{"formula": "magnesium mercury sulfide (MgHgS2)", "sg": "R-3m", "case": "biaxially strained by +1% in the (0001) plane, cell otherwise fixed", "xc": "DFT (PBEsol)", "frequency of the lowest Γ-point optical mode (negative values denote imaginary frequencies) [cm⁻¹]": 83.44, "mean electronic dielectric constant ε_∞": 5.944, "long-wavelength refractive index n_∞ averaged over polarisation directions": 2.438, "birefringence n_∥ − n_⊥ relative to the optic axis": 0.895}
{"formula": "Ga3AlN2Sb2", "sg": "Cm", "xc": "PET-OMAD-S (machine-learned potential)", "G_Hill [GPa]": 21.50, "isotropic Young's modulus in the Voigt–Reuss–Hill (VRH) scheme [GPa]": 54.84, "Voigt-Reuss-Hill Poisson ratio ν_VRH": 0.275, "polycrystalline longitudinal sound velocity [km s⁻¹]": 3.613, "transverse sound velocity v_t of the polycrystalline aggregate [km s⁻¹]": 2.012, "Debye characteristic temperature from elastic data [K]": 246.4}
{"formula": "SrCu3Ag2 intermetallic", "sg": "P6/mmm", "xc": "LDA (VWN)", "remark": "doubtful", "DOS within ~0.2 eV of E_F [states/eV per atom]": 0.444}
{"formula": "TaPt intermetallic", "sg": "Cmcm", "case": "biaxially strained by +3% in the (010) plane, cell otherwise fixed", "xc": "DFT (r2SCAN)", "DOS within ~0.2 eV of E_F [states/eV per atom]": 0.746, "⟨v_F⟩ [10⁵ m/s]": 3.313, "E(ε) − E(0) [meV/atom]": 46.82, "mean in-plane normal stress in the tension-positive convention [GPa]": 13.99}
{"formula": "magnesium bismuth oxide (MgBi4O8)", "sg": "P-1", "xc": "hybrid DFT (HSE06)", "maximum first-shell bond length around oxygen [Å]": 2.379}
{"formula": "TiZr2S3H3I3", "sg": "Cm", "xc": "r2SCAN+D3(BJ)", "D_calc [g/cm3]": 5.199, "mean nearest-neighbor separation [Å]": 2.346, "cell length a [Å]": 6.203, "unit-cell parameter b [Å]": 10.74, "unit cell dimension c [Å]": 7.113, "conventional unit cell angle β [deg]": 106.9}
{"formula": "SnInAgTe3Se", "sg": "P1", "xc": "DFT (r2SCAN)", "atomic volume [Å^3/atom]": 33.6}
{"formula": "Rb6OTe2", "sg": "Fm-3m", "xc": "DFT (PBEsol)", "remark": "without LO-TO splitting", "highest phonon wavenumber at q = 0 (without LO–TO splitting) [cm⁻¹]": 291}
{"formula": "Ti3Mo2Pt", "sg": "P4/mmm", "case": "at 6 GPa", "xc": "DFT (r2SCAN)", "frequency of the lowest Γ-point optical mode (negative values denote imaginary frequencies) [cm⁻¹]": 68.30}
{"formula": "IrCdRbBr4Cl2", "sg": "C2", "xc": "hybrid DFT (HSE06)", "formation enthalpy [eV per atom]": -1.09}
{"formula": "zinc germanium diarsenide", "sg": "R3m", "xc": "MS-PBEl", "DOS within ~0.2 eV of E_F [states/eV per atom]": 0.149}
{"formula": "Ta4CuAg2 intermetallic", "sg": "Cmmm", "xc": "hybrid DFT (HSE06)", "formation enthalpy [eV per atom]": 0.31}
{"formula": "GaAl3S2Te4", "sg": "P1", "xc": "optB88-vdW", "remark": "doubtful: it includes the strain energy of another functional's geometry", "ΔH_mix relative to Ga2STe2 (Imm2) and Al2STe2 (Imm2) [meV/atom]": 1.531}
{"formula": "calcium copper phosphide (CaCuP)", "sg": "P63/mmc", "xc": "DFT (r2SCAN)", "DOS within ~0.2 eV of E_F [states/eV per atom]": 0.087, "G_Hill [GPa]": 57.03, "isotropic Young's modulus in the Voigt–Reuss–Hill (VRH) scheme [GPa]": 138.4, "C11 [GPa]": 198.5, "C12 [GPa]": 47.18, "C13 [GPa]": 38.25}
{"formula": "calcium tin telluride (CaSnTe2)", "sg": "P4/mmm", "xc": "ωB97X", "computed lowest direct bandgap [eV]": 4.067}
{"formula": "barium zinc antimonide (Ba3Zn2Sb4)", "sg": "C2/m", "xc": "AM05", "atomic volume [Å^3/atom]": 32.8}